Computed values

compound; system; theory; near-Fermi-level density of states (DOS, window half-width ≈ 0.4 eV) [states/eV per atom]; spin polarization near the Fermi level [%]; net μ_spin per cell [μB]; maximum local spin moment [μB]
NaCl-type NpP; Se-for-P substitution, doped with 6.25% selenium; BEEF-vdW; 2.453; 87.28; 61.16; 3.676